DFT (r2SCAN) predicts that tetragonal strontium manganese iron carbide (SrMnFeC2) in I-4m2, no. 119 has a states at the Fermi level of 0.21 per eV per atom.

r2SCAN+rVV10 gives LaGaSb2 in P6/mmm a states at the Fermi level of 0.24 per eV per atom.

r2SCAN+rVV10 gives orthorhombic lanthanum tin selenide (La2SnSe) in Cmcm, no. 63 a states at the Fermi level of 0.59 per eV per atom.

r2SCAN+rVV10 predicts that Mn2Se3S in Pm has a states at the Fermi level of 0.23 per eV per atom.